MgRuSn4 (space group I4/mcm), holes by HSE06+SOC → thermoelectric power at 900 K and a carrier density of 1e+18 cm⁻³ 1 uV/K, thermoelectric power at 900 K and a carrier density of 1e+19 cm⁻³ 2 uV/K, thermoelectric power at 900 K and a carrier density of 1e+20 cm⁻³ 3 uV/K, thermoelectric power at 900 K and a carrier density of 1e+21 cm⁻³ 12 uV/K
Mg4Te3Se (space group P-4m2), n-type carriers by r2SCAN+SOC → thermoelectric power at 900 K and a carrier density of 1e+18 cm⁻³ -476 uV/K, thermoelectric power at 900 K and a carrier density of 1e+19 cm⁻³ -283 uV/K, thermoelectric power at 900 K and a carrier density of 1e+20 cm⁻³ -133 uV/K
SrSi(AsO4)2 (space group C2/m), n-type carriers by r2SCAN+SOC → thermoelectric power at 900 K and a carrier density of 1e+18 cm⁻³ -543 uV/K, thermoelectric power at 900 K and a carrier density of 1e+19 cm⁻³ -346 uV/K, thermoelectric power at 900 K and a carrier density of 1e+20 cm⁻³ -163 uV/K
Ge2As2Te5 (space group P-3m1), p-type transport by HSE06+SOC → thermoelectric power at 900 K and a carrier density of 1e+18 cm⁻³ -24 uV/K, thermoelectric power at 900 K and a carrier density of 1e+19 cm⁻³ 88 uV/K, thermoelectric power at 900 K and a carrier density of 1e+20 cm⁻³ 266 uV/K, thermoelectric power at 900 K and a carrier density of 1e+21 cm⁻³ 104 uV/K
Ba2HfTe2S2 (space group I4/mmm), p-type transport by HSE06+SOC → thermoelectric power at 900 K and a carrier density of 1e+18 cm⁻³ 9 uV/K, thermoelectric power at 900 K and a carrier density of 1e+19 cm⁻³ 333 uV/K, thermoelectric power at 900 K and a carrier density of 1e+20 cm⁻³ 200 uV/K, thermoelectric power at 900 K and a carrier density of 1e+21 cm⁻³ 84 uV/K
MgAl2Te3Se (space group P1), n-type carriers by HSE06+SOC → thermoelectric power at 900 K and a carrier density of 1e+18 cm⁻³ -625 uV/K, thermoelectric power at 900 K and a carrier density of 1e+19 cm⁻³ -429 uV/K, thermoelectric power at 900 K and a carrier density of 1e+20 cm⁻³ -254 uV/K, thermoelectric power at 900 K and a carrier density of 1e+21 cm⁻³ -120 uV/K
InVO4 (space group I41/amd), n-type carriers by r2SCAN+SOC → thermoelectric power at 900 K and a carrier density of 1e+18 cm⁻³ -793 uV/K, thermoelectric power at 900 K and a carrier density of 1e+19 cm⁻³ -594 uV/K, thermoelectric power at 900 K and a carrier density of 1e+20 cm⁻³ -396 uV/K, thermoelectric power at 900 K and a carrier density of 1e+21 cm⁻³ -201 uV/K
8H-SiC (space group P63mc), n-type carriers by HSE06+SOC → thermoelectric power at 900 K and a carrier density of 1e+18 cm⁻³ -635 uV/K, thermoelectric power at 900 K and a carrier density of 1e+19 cm⁻³ -437 uV/K, thermoelectric power at 900 K and a carrier density of 1e+20 cm⁻³ -245 uV/K, thermoelectric power at 900 K and a carrier density of 1e+21 cm⁻³ -82 uV/K
Al2SbAs (space group I-42d), p-type transport by HSE06+SOC → thermoelectric power at 900 K and a carrier density of 1e+18 cm⁻³ 645 uV/K, thermoelectric power at 900 K and a carrier density of 1e+19 cm⁻³ 448 uV/K, thermoelectric power at 900 K and a carrier density of 1e+20 cm⁻³ 259 uV/K, thermoelectric power at 900 K and a carrier density of 1e+21 cm⁻³ 111 uV/K
BaTiF6 (space group R-3m), n-type carriers by HSE06+SOC (remark: The electrons are so heavy that they may hop rather than move in bands, which the calculation assumes) → thermoelectric power at 900 K and a carrier density of 1e+18 cm⁻³ -875 uV/K, thermoelectric power at 900 K and a carrier density of 1e+19 cm⁻³ -677 uV/K, thermoelectric power at 900 K and a carrier density of 1e+20 cm⁻³ -478 uV/K, thermoelectric power at 900 K and a carrier density of 1e+21 cm⁻³ -279 uV/K
Sn2WO5 (space group P21/c), electrons by HSE06 hybrid DFT → thermoelectric power at 900 K and a carrier density of 1e+18 cm⁻³ -708 uV/K, thermoelectric power at 900 K and a carrier density of 1e+19 cm⁻³ -510 uV/K, thermoelectric power at 900 K and a carrier density of 1e+20 cm⁻³ -312 uV/K, thermoelectric power at 900 K and a carrier density of 1e+21 cm⁻³ -124 uV/K
La3SbO3 (space group C2/m), holes by HSE06+SOC → thermoelectric power at 900 K and a carrier density of 1e+18 cm⁻³ 667 uV/K, thermoelectric power at 900 K and a carrier density of 1e+19 cm⁻³ 474 uV/K, thermoelectric power at 900 K and a carrier density of 1e+20 cm⁻³ 278 uV/K, thermoelectric power at 900 K and a carrier density of 1e+21 cm⁻³ 81 uV/K